Computed values

DFT (r2SCAN) run on La3Y (Cmmm) finished: electric field gradient Vzz at Y = -1.76 ×10²¹ V/m², ηQ(Y) = 0.02
DFT (r2SCAN) run on ZnPt₈La₃ (R3m, no. 160) finished: electric field gradient Vzz at Zn = -4.17 ×10²¹ V/m², ηQ(Zn) = 0.00, unsigned quadrupole coupling constant (QCC) of Zn = 12.3 MHz, highest NQR transition frequency for Zn = 3.69 MHz
DFT (r2SCAN) run on V5NiRu6 (Immm) finished: electric field gradient Vzz at Ni = 1.22 ×10²¹ V/m², ηQ(Ni) = 0.79, unsigned quadrupole coupling constant (QCC) of Ni = 4.78 MHz, highest NQR transition frequency for Ni = 2.63 MHz
DFT (r2SCAN) run on Ir₂RhFe₅ (I4/mmm, no. 139) finished: electric field gradient Vzz at Rh = -1.72 ×10²¹ V/m², ηQ(Rh) = 0.00
DFT (r2SCAN) run on Zr3FeGe2 (Pnma) finished: electric field gradient Vzz at Fe = 4.06 ×10²¹ V/m², ηQ(Fe) = 0.32
r²SCAN+rVV10 run on CdSrAsI (R3̄m, no. 166) finished: electric field gradient Vzz at As = -2.56 ×10²¹ V/m², ηQ(As) = 0.00, unsigned quadrupole coupling constant (QCC) of As = 19.3 MHz, highest NQR transition frequency for As = 9.63 MHz, electric field gradient Vzz at I = 3.10 ×10²¹ V/m², ηQ(I) = 0.00
r²SCAN+U run on MgMn2O4 (Imma) finished: electric field gradient Vzz at Mg = 1.60 ×10²¹ V/m², ηQ(Mg) = 0.59, unsigned quadrupole coupling constant (QCC) of Mg = 7.71 MHz, highest NQR transition frequency for Mg = 2.19 MHz
DFT (r2SCAN) run on Ca2LaNi4Al2 (C2/m) finished: electric field gradient Vzz at Ca = -2.09 ×10²¹ V/m², ηQ(Ca) = 0.66, unsigned quadrupole coupling constant (QCC) of Ca = 2.06 MHz, highest NQR transition frequency for Ca = 0.422 MHz, electric field gradient Vzz at La = -14.3 ×10²¹ V/m², ηQ(La) = 0.27
r²SCAN+U run on rhombohedral NiPrO₃ finished: electric field gradient Vzz at Ni = -0.43 ×10²¹ V/m², ηQ(Ni) = 0.00, unsigned quadrupole coupling constant (QCC) of Ni = 1.69 MHz, highest NQR transition frequency for Ni = 0.843 MHz, electric field gradient Vzz at O = 11.3 ×10²¹ V/m², ηQ(O) = 0.04
DFT (r2SCAN) run on κ-CoMo₄Hf₉ finished: electric field gradient Vzz at Co = 8.49 ×10²¹ V/m², ηQ(Co) = 0.00, unsigned quadrupole coupling constant (QCC) of Co = 86.2 MHz, highest NQR transition frequency for Co = 18.5 MHz
DFT (r2SCAN) run on GaMnMo (I4mm, no. 107) finished: electric field gradient Vzz at Mo = -2.91 ×10²¹ V/m², ηQ(Mo) = 0.00, unsigned quadrupole coupling constant (QCC) of Mo = 1.55 MHz, highest NQR transition frequency for Mo = 0.465 MHz, electric field gradient Vzz at Mn = -0.84 ×10²¹ V/m², ηQ(Mn) = 0.00
DFT (r2SCAN) run on Ga₃V₂Nb (Cmmm, no. 65) finished: electric field gradient Vzz at Nb = 5.18 ×10²¹ V/m², ηQ(Nb) = 0.00, unsigned quadrupole coupling constant (QCC) of Nb = 40.1 MHz, highest NQR transition frequency for Nb = 6.68 MHz, electric field gradient Vzz at V = 3.70 ×10²¹ V/m², ηQ(V) = 0.31